Calculated properties

At the HISS level, oxygen vacancy in amorphous In–Ga–Zn–O (In:Ga:Zn = 3:2:1) (simulation cell of 174 atoms, sample ID 1, Fermi level at the conduction band bottom, energies vs. ½O<sub>2</sub>) (remark: a learned potential made the glass; not checked against measurements) shows a formation energy at the most stable site in charge state +2 of 2.85 eV and a formation energy at the most stable site in charge state 0 of 2.74 eV.
According to r2SCAN+rVV10, a shorted capacitor of tetragonal (P4mm) KNbO3 (001) between Rh-ended RhAl(001) electrodes (17 cation planes thick, ending in NbO2, CsCl-type RhAl strained to fit the film, abrupt single-domain model) (remark: the same calculation in HSE06 missed its lab check; the electrode is strained by up to 5.6%; sensitive to the k-mesh; carriers spilled into the film in r2SCAN+rVV10, so barriers and fields reflect a pinned band edge, not the interface) has an n-type SBH (polarization away from the interface) of -0.08 eV, a conduction-band offset from the electrode Fermi level (P toward the interface) of -0.45 eV, a p-type Schottky barrier with polarisation pointing away from the interface of 2.06 eV and an E<sub>F</sub> − E<sub>V</sub> at the interface that the polarisation points towards of 2.43 eV.
According to DFT-r2SCAN, GaN (wurtzite), La content 16.7% of cation sites ((0001) thin film, in-plane biaxial strain +1%, one Ga<sub>40</sub>La<sub>8</sub>N<sub>48</sub> quasirandom supercell, homogeneous ferroelectric switching along the path through the planar h-BN-like configuration) (remark: not checked against measurements) has an energy barrier for polarization reversal of 412.5 meV per formula unit, an energy difference between the reversed and initial states at fixed dopant positions of 8.2 meV per formula unit and a spontaneous polarization P<sub>s</sub> (half the switched charge along c) of 115.7 μC/cm².
At the r2SCAN+rVV10//rev-vdW-DF2 level, the reaction CHNH* → CNH* + H* on Al-terminated Al3Ta(110) (remark: the same calculation in rev-vdW-DF2 missed its lab check) shows a barrier height from the adsorbed reactant to the transition state of 1.58 eV.